Simulation summary

InGaZnO4 quenched into the amorphous state at 3 K ps⁻¹, Ga atom (bonded to 4 O at 1.80 to 1.92 Å), defect-free, quenched sample 7 by r2SCAN with semicore states (remark: such values missed their lab check; a learned potential made the glass) => ⁷¹Ga NMR quadrupolar coupling parameter C_Q 22.4 MHz
H-terminated Si(111), reaction SiCl4(g) + H* → SiCl3* + HCl(g) (exchange with a surface group; the two bonds swap partners) at a surface Si atom, 1.15 nm² cell by transition-state theory on HSE06-D3(BJ)//r2SCAN+rVV10 with a CCSD(T) cluster correction (remark: not checked against measurements) => log10 k for the surface reaction of the adsorbed reactant (k in s⁻¹, 800 °C) -0.6, log10 k for the surface reaction of the adsorbed reactant (k in s⁻¹, 1000 °C) 1.5
180° domain wall on (11-20) in R3c LiNb0.136Ta0.864O3, the Y wall, one random arrangement of 220 sites by PBEsol on r2SCAN+rVV10 geometries (remark: not checked against measurements) => domain wall energy 74 mJ/m², mean E_b for domain wall motion by one step, wall kept flat 23 mJ/m²
TiSi2 (Fddd), W migration by the vacancy mechanism, on Ti's site, paired with a vacancy of Ti, axes a < b < c, rich limits set by the pure elements or spontaneous vacancies, ignoring other compounds by r2SCAN (remark: this method missed its lab check; diffusion in real samples may be far faster) => diffusion activation energy at the equilibrium vacancy concentration under Ti-rich conditions 9.62 eV, diffusion activation energy at the equilibrium vacancy concentration under Si-rich conditions 8.03 eV
the aqueous cleavage of the Si-Cl bond of SiH2(SiH3)-Cl (a cluster model of silicon after a halogen's etch) by acid hydrolysis with H3O⁺, 3 further explicit waters, etchant at 1 mol/L, associative path by ωB97M-V/SMD//B3LYP-D4 (remark: this method missed its lab check; probably too high, as the hydronium must stay beside the bond) => electronic energy of the pre-reaction complex with respect to the separated reactants -21.6 kJ mol⁻¹, ΔE_el(separated reactants → intermediate adduct) -15.7 kJ mol⁻¹, ΔE(TS2, Si–Cl cleavage + H transfer) vs. separated reactants 3.7 kJ mol⁻¹, product complex (PC) electronic energy relative to infinitely separated reactants -10.8 kJ mol⁻¹
amorphous Si2N2O, reaction Si-N + H2O → Si-OH + H-N of one molecule with one Si-N bond, at one 1.87 Å bond picked for a low product, with the attacked Si bonded to 1 O and 3 N, and the leaving N to 3 Si at angles of 89° and 153° to the bond by r2SCAN+rVV10 (remark: this method missed its lab check on reaction energies; a learned potential made the glass) => reaction free energy ΔG (T = 25 °C, p = 1 bar for each gas) -1.38 eV, reaction free energy ΔG (T = 400 °C, p = 1 bar for each gas) -0.73 eV, reaction free energy ΔG (T = 900 °C, p = 1 bar for each gas) 0.09 eV
gaseous HOCH2CH2OH, name: ethylene glycol by CCSD(T)//ωB97X-D3(BJ) => vertical ionization energy 10.71 eV, adiabatic IP 9.72 eV
Si:Bi (Fd-3m, [Bi] = 2.3×10²⁰ cm⁻³, 0.463% of Si sites), periodic array of neutral dopants, at the undoped r2SCAN lattice, no spin-orbit coupling by TASK on r2SCAN geometries (remark: not checked against measurements) => impurity potential seen by electrons 0.00 eV from E_C at a crystal momentum transfer of 0.39 Å⁻¹ (rms matrix element × V_cell) 110 eV Å³
vitreous HfSiO4, one H2O molecule, at one cell's bottleneck, centred 1.37 Å from the nearest atom of the undisturbed glass, closest contact H to O 1.70 Å, at the transition state by r2SCAN+rVV10 (remark: a learned potential made the glass; bonds of the glass change; for the intact gas, which may also react with the glass; the barrier is only a lower bound for its path) => ω_harm of the guest (highest mode, fixed host) 3470 cm^-1, rigid-host harmonic frequency ω of guest mode 2 (in descending order of frequency) 3270 cm^-1, harmonic vibrational frequency of the guest's 3rd highest mode with the glass atoms frozen 1580 cm^-1, 4th highest harmonic eigenfrequency of the guest with the glass immobilised 830 cm^-1, 5th highest harmonic eigenfrequency of the guest with the glass immobilised 710 cm^-1, 6th highest harmonic eigenfrequency of the guest with the glass immobilised 620 cm^-1
initially clean (10-10) surface of GaN after 4.1 N per nm² have each been replaced by 3 Cl, 0.99 nm² cell by r2SCAN+rVV10 (remark: a rebuilt layer, which a real surface needn't reach) => initial mean Bader charge of surface Ga later bonded to 1 added Cl 1.64 e, Q_Bader (mean, after modification) of surface Ga bonded to 1 added Cl 1.65 e, ⟨d(Ga–N)⟩ of the intact back bonds before modification for surface Ga bonded to 1 of the added Cl atoms 1.925 angstrom, average backbond length to N after the modification for surface Ga bound to 1 of the added Cl (intact backbonds only) 1.916 angstrom
a-HfO2 functionalized with OH at 6.7 groups/nm², surface Hf atom (bonded to 6 O, and to F of the adsorbate; 3.3 Å below the adsorbate-free surface's top heavy atom; one of 2 alike) beside reacted F2 (split into 2 × F (on Hf)), coverage 0.84 per nm² by PBEsol ΔSCF on r2SCAN+rVV10 geometries (remark: its lab check passed, but had no case like this; one small patch, and a learned potential made the glass; other products may be lower; less sure for a transition metal in a compound) => E_B(Hf 4f7/2) − E_B(substrate Hf 4f7/2) 0.28 eV
C interstitial at the asymmetric 86° (8 -9 1 5)/(4 -3 -1 -15) grain boundary in hcp Ru, site ranked 62 of 84 from the most stable by a learned potential, 0.97 solute atoms per nm² by PBEsol + Landauer transport (remark: the same calculation in r2SCAN missed its lab check on pure metals' clean boundaries) => segregation-induced change in GB specific resistance 0.028 fΩ m², RA product 0.844 fΩ m², mean probability of electron backscattering into the (8 -9 1 5) grain for incidence from that grain 55.0 %, mean probability of electron backscattering into the (4 -3 -1 -15) grain for incidence from that grain 60.8 %, Landauer conductance per unit area 0.6867 ×10¹⁵ S/m²
gas-phase reaction Rh(Me-amd)(CO)2 + NH3 → Rh(NH2)(CO)2 + HMe-amd, Me-amd: N,N'-dimethylacetamidinato by PBE0-D3(BJ) => absolute wavenumber of the transition state's imaginary normal mode 998 cm^-1, TS N-H bond distance (cleaving bond) 1.266 angstrom, TS Rh-N bond distance (cleaving bond) 3.254 angstrom, interatomic distance between nitrogen and hydrogen in the transition state, for the bond that forms 1.282 angstrom, interatomic distance between rhodium and nitrogen in the transition state, for the bond that forms 2.087 angstrom
gas-phase reaction SnMe3Cl → SnMe3 + Cl by ωB97M(2)//PBE0-D3(BJ) => bond-breaking enthalpy at 298 K 417.3 kJ mol⁻¹
dangling bond of C3≡Si• type near the Al2O3/4H-SiC(0001) interface, 0.8 Å into the 4H-SiC from interface 1, the Si face, (0001), of 4H-SiC against Al2O3, total charge 0, reaction: Si• + H2O → Si-OH + H by HISS + transition-state theory with a kT/h prefactor (remark: one path at one site in one model; an end point may not be fully relaxed; more than one step, with one saddle converged; not checked against measurements) => lg(k_f/s⁻¹), ZPE-corrected, at 125 °C 7.1, lg(k_f/s⁻¹), ZPE-corrected, at 400 °C 9.7
substrate-free ZrO2 film 3 cation layers thick, cut parallel to the (110) plane of the cubic Fm-3m crystal, bare, held to its symmetry by HSE06 on r2SCAN+rVV10 geometries (remark: not checked against measurements) => relative energy of the parent bulk polymorph, referenced to bulk monoclinic P21/c 169.9 meV per cation
dissociation of an isolated ScO(OH) molecule into Sc(OH) and O⁻ upon capture of a free electron by CCSD(T)//ωB97X-D3(BJ) (remark: not checked against measurements) => thermodynamic threshold (T = 0 K) 5.16 eV
SiH2Cl2* on the Ni-terminated δ-Ni2Si(100) surface (axes b < a < c) by detailed balance with unit sticking on optB88-vdW//rev-vdW-DF2 (remark: the same calculation in rev-vdW-DF2 missed its lab check on binding energies) => log₁₀ of the desorption rate coefficient in s⁻¹ at 200 °C -1.4, log₁₀ of the desorption rate coefficient in s⁻¹ at 300 °C 1.7, log₁₀ of the desorption rate coefficient in s⁻¹ at 400 °C 3.9
amorphous In-Ga-Zn oxide (In:Ga:Zn = 4:1:1), In atom (bonded to 5 O; 3.18 Å from the defect) at interstitial H (charge -1; as a hydroxyl; nearest metals Ga at 2.5 Å, In at 2.6 Å, In at 2.7 Å, Ga at 2.8 Å and In at 3.1 Å) by HSE06 on r2SCAN geometries (remark: such values missed their lab check, which had only other elements; a learned potential made the glass; metals trap two of the electrons, and in HSE06 such forms are almost never as stable as charge +1; includes a lasting rearrangement of the glass) => ¹¹⁵In quadrupolar coupling constant C_Q 317 MHz
bare NiAl(110), etch step XeF2(g) → F (on 1 Al) + XeF (on 1 Ni) (XeF2 breaking its Xe-F bond), 0.92 nm² cell by r2SCAN+rVV10 (remark: not checked against measurements; no saddle was found) => E_TS − E_IS 0.00 eV
gaseous CrOF, name: fluorooxochromium by ωB97M-V//ωB97X-D3(BJ) (remark: spin-contaminated) => Cr 3d weight in the hole orbital created by vertical ionization 39 %, Cr 4s weight in the hole orbital created by vertical ionization 28 %, O 2p weight in the hole orbital created by vertical ionization 24 %, weight of the vertical-ionisation hole orbital outside the span of the occupied free-atom shells 7 %, root-mean-square radius of the orbital emptied on vertical ionisation 1.4 angstrom
amorphous In-Ga oxide (In:Ga = 1:5), Ga atom (bonded to 4 O; 3.09 Å from the defect) at an O vacancy (charge 0; the missing O was bonded to 2 In and 2 Ga; nearest metals In at 2.0 Å, In at 2.0 Å, Ga at 2.1 Å, Ga at 2.5 Å and Ga at 3.1 Å) by r2SCAN (remark: not checked against measurements; a learned potential made the glass; with the core hole its sign may differ) => Ga 1s XPS binding energy shift (initial-state approximation) referenced to the mean of all Ga sites in the defect-free film -0.35 eV, initial-state contribution to the Ga 1s binding energy shift, referenced to the same atom with no defect present 0.06 eV
Σ5 (310)[001] symmetric tilt grain boundary in fcc Cu, pulled along its normal at 0 K with the lateral lattice held, 40-site bicrystal 3.6 Å across at its narrowest with boundaries 12 Å apart, 450 eV cutoff, strain counted from the clean bicrystal's length by r2SCAN => distance between the Cu-Cu neighbours that the load stretches most (at 0% strain) 2.89 Å, distance from the center of the largest void to the nearest nucleus at 0% strain 2.0 angstrom
wurtzite GaN doped with 16.7% Sc on the cation sites, (0001) film at +1% biaxial strain, one quasi-random Ga40Sc8N48 cell by r2SCAN+rVV10 (remark: this method missed its lab check) => ε_∞,⊥ 5.65, ε∞ (E ∥ c) 5.77